DFT results

We ran DFT-r2SCAN on an O atom (bonded to 1 In, 1 Ga and 1 Zn; 3.96 Å from the defect) at interstitial H (charge -1; as H on metal; nearest metals Zn at 1.7 Å, Zn at 1.8 Å, Ga at 3.0 Å, Ga at 3.0 Å and Zn at 3.2 Å) in non-crystalline InGaZnO4 (remark: such values missed their lab check; a learned potential made the glass; usually not the lowest form at this charge) and found that its ¹⁷O NMR quadrupolar coupling parameter C_Q is 3.37 MHz and its electric-field-gradient (EFG) asymmetry η is 0.37.
When an O atom (bonded to 1 In and 3 Zn; 3.49 Å from the defect) (the higher in coupling of 2 such) at an O vacancy holding one H (charge -1; as H on metal; the missing O was bonded to 2 In and 2 Zn; nearest metals Zn at 1.8 Å, In at 2.0 Å, Zn at 2.3 Å, In at 2.7 Å and In at 3.7 Å) in amorphous In-Ga-Zn oxide (In:Ga:Zn = 5:1:6) is calculated with LAK on r2SCAN geometries (remark: such values missed their lab check; a learned potential made the glass; it may ionize in a larger cell; metals trap two of the electrons, and in HSE06 such forms are almost never as stable as charge +1), the ¹⁷O NMR quadrupolar coupling parameter C_Q is 2.62 MHz.